the study of a defect (r²SCAN+rVV10, against HSE06's band edges, with one trapped carrier's self-interaction removed) gives Li on Zn's site in TlZnCl3 (Pnma) a formation energy of the defect with the Fermi level at mid-gap, under growth conditions that favour it of -0.09 eV.